Simulation summary

monoclinic HfO2(-111), OH-terminated with 2.3 terminal and 2.3 bridging groups per nm², where Br substitutes for OH at 3.1 per nm², recoil ejection of Br from the surface, kick along the outward normal to the Br atom, which has 2 Br-Hf bonds to the surface and lies 0.29 Å below the highest atom, 1.31 nm² cell at 0 K; RPBE on r2SCAN geometries (remark: not checked against measurements); neutral Br removal energy at frozen geometry 4.45 eV